Formula, Space group, Case, Functional, Density of electronic states g(E) within roughly 0.2 eV on either side of the Fermi level [states/eV per atom]
Hf2PtSe6 (hafnium platinum selenide), P-3m1, on the lattice of Hf2PtS6, HSE06+D3(BJ), 0.093